Simulation summary

crystal, symmetry, case, functional, remark, defect formation energy [eV]
rhombohedral Sc₈As₃Te₃Se, No. 166, "neutral selenium-on-arsenic antisite defect (Se_As), 30-atom cell, from the pure elements", hybrid DFT (HSE06), doubtful: it includes the strain energy of another functional's geometry, -0.09